formula; symmetry; system; method; nearest-neighbour I–Te distance, charge state +1 [Å]; displacement of I from the lattice site in charge state +1 [Å]
trigonal Te; P3121; I on Te's site; r2SCAN+rVV10; 3.07; 0.31